optB86b-vdW predicts that hexagonal NbPdGe (P6$_{3}$mc) has a density of states N(E) averaged over approximately E$_{F}$ ± 0.2 eV of 0.703 states/eV per atom. PET-MAD-S 1.6+D3(BJ) (machine-learned potential) gives BeTe (P4/nmm) an average lattice thermal conductivity at 300 K of 19.91 W/(m K), a lattice thermal conductivity κ$_{⊥}$ (normal to c) at 300 K of 28.32 W/(m K), a c-axis κ$_{lat}$ at 300 K of 3.086 W/(m K) and a mean phonon thermal conductivity κ$_{ph}$ at 300 K, excluding phonon-isotope scattering of 21.46 W/(m K). r²SCAN+D4 gives rhombohedral InGa$_{4}$PAs$_{4}$ (R3m) (P = 1 GPa) an average volume per atom of 22.8 Å³ per atom. PET-OMAD-S (machine-learned potential) gives rock-salt SrSe (Fm-3m) a compression modulus of 40 GPa. In experiments on SrSe (Fm-3m), the bulk modulus is 46.7 GPa (298 K, isothermal). AM05 gives orthorhombic TaGeSi (F222) a density of states N(E) averaged over approximately E$_{F}$ ± 0.2 eV of 0.287 states/eV per atom. r²SCAN predicts that In2Ga2AsSbP2 (Pm) has a wavenumber of the lowest-lying optical phonon at the Brillouin zone centre (negative if imaginary) of 48.37 cm⁻¹. r²SCAN gives Ag3Al (Pmm2) (on the lattice of Ag3In) (remark: doubtful: the cells may differ in a second way, such as a distortion that only some of them made, so their differences needn't come from the stated change) a room-temperature resistivity of 10.6 micro-ohm cm. As measured, unstrained Ag3Al (P4332) has a resistivity of 36.4 μΩ cm (298 K, printed as conductivity). PBEsol gives trigonal CdMg$_{2}$S$_{3}$ (P3m1) an average volume per atom of 23.3 Å³ per atom. r²SCAN+rVV10 gives orthorhombic Mg$_{2}$PbSnSe$_{4}$ (Pmm2) a calculated lowest direct bandgap of 1.222 eV. r²SCAN gives orthorhombic Pb$_{2}$HfZrO$_{6}$ (Imm2) a reciprocal of the direction-averaged inverse hole effective mass of 1.318 m_0. r²SCAN predicts that monoclinic Lu$_{2}$TaBiO$_{8}$ (C2) has an E$_{f}$ of -2.84 eV/atom. MACE-MPA-0 (machine-learned potential) predicts that cubic Mn$_{2}$CoAl (F$\bar{4}$3m) (-1% uniaxial strain parallel to [001]) (remark: without LO-TO splitting) has a highest Γ-point phonon frequency of 280 cm⁻¹. SCAN gives orthorhombic BiCuO$_{4}$ (Cmmm) a calculated E$_{g}$ of 0.00 eV. PBEsol predicts that CuNi2Co3 (P4/mmm) (on the lattice of PtNi2Co3) has a magnetization M of 1.09 μB per atom. PBEsol gives Ni6Ge2Si (P-62m) (-1% biaxial strain in the (0001) plane) a density of states N(E) averaged over approximately E$_{F}$ ± 0.2 eV of 0.303 states/eV per atom, a strain energy per atom of 0.235 meV per atom and an average in-plane normal stress (+ tensile, − compressive) of -0.467 GPa. PBEsol predicts that hexagonal CaCuP (P6$_{3}$/mmc) has a compression modulus of 81 GPa. BEEF-vdW gives tetragonal SrCu$_{2}$O$_{2}$ (I4$_{1}$/amd) a wavenumber of the lowest-lying optical phonon at the Brillouin zone centre (negative if imaginary) of 57.51 cm⁻¹. PET-MAD-S 1.6 (machine-learned potential) gives Sn3O4 (Pbam) an average volume per atom of 16.2 Å³ per atom. LDA+SOC gives tetragonal CaYZn (I4mm) a density of states N(E) averaged over approximately E$_{F}$ ± 0.2 eV of 1.135 states/eV per atom and an average electron speed at the Fermi level of 2.106 10⁵ m/s. MACE-MPA-0 (machine-learned potential) gives BaPd2Sn2 (C2/m) (+2.4% uniaxial strain along [100], other dimensions held) a strain energy per atom of 3.046 meV per atom and a uniaxial stress σ (positive in tension) of 1.493 GPa. HSE06 predicts that rhombohedral PbZrO$_{3}$ (lead zirconate) (R$\bar{3}$c) (remark: doubtful: two programs disagree under PBEsol) has a ⟨d$_{NN}$⟩ of 2.189 Å and a lattice constant c of 14.25 Å. PBEsol gives Sc3O4Br (P4/mmm) (remark: without LO-TO splitting) a highest Γ-point phonon frequency of 604 cm⁻¹. PET-OMat-S (machine-learned potential) predicts that NbTaWMo (Cmm2) has a Voigt–Reuss–Hill shear modulus of 62.71 GPa, an isotropic Young's modulus in the Voigt–Reuss–Hill (VRH) scheme of 172.1 GPa, a Hill-averaged Poisson ratio of 0.372, a polycrystalline longitudinal sound velocity of 4.773 km/s, a polycrystalline transverse sound velocity of 2.153 km/s and a Debye temperature from elastic constants of 281.2 K. Measurements on NbTaWMo (Im-3m) find a Young's modulus of 220 GPa (296 K, from compression stress-strain curve, compression test). r²SCAN gives tetragonal Mo$_{2}$Ru (P4/mmm) an average volume per atom of 15.1 Å³ per atom. r²SCAN+D3(BJ)-ATM gives monoclinic In$_{4}$BAs$_{2}$PSb$_{2}$ (Cm) (-2.4% biaxial strain parallel to (001)) a strain energy per atom of 10.89 meV per atom and an average in-plane normal stress (+ tensile, − compressive) of -2.802 GPa. optB88-vdW predicts that monoclinic Sb$_{4}$O$_{2}$S$_{2}$TeSe (Cm) (-1% uniaxial strain parallel to [010]) has a calculated lowest direct bandgap of 0.696 eV. PBEsol predicts that Nb3Mo2WRu3Ni3 (P-1) has an E$_{f}$ of -0.10 eV/atom. SCAN+rVV10 gives orthorhombic BaYPt$_{2}$ (Amm2) a density of states N(E) averaged over approximately E$_{F}$ ± 0.2 eV of 0.446 states/eV per atom and an average electron speed at the Fermi level of 4.941 10⁵ m/s. HSE06 predicts that trigonal Zr$_{6}$C$_{2}$B (P$\bar{3}$1m) (keeping the Zr$_{6}$C$_{2}$N lattice) has a calculated E$_{g}$ of 0.00 eV. r²SCAN predicts that orthorhombic SnCdSe$_{2}$ (Pmmn) (remark: doubtful) has an optical extinction coefficient at a wavelength of 589 nm of 2.054. r²SCAN predicts that PtPd3 (Cmmm) has a dimensionless electron–phonon coupling λ$_{el}$-ph of 0.418 and an electron MFP at 300 K of 6.488 nm. rVV10 gives trigonal MoSnSSe$_{3}$ (P3m1) a compression modulus of 43 GPa.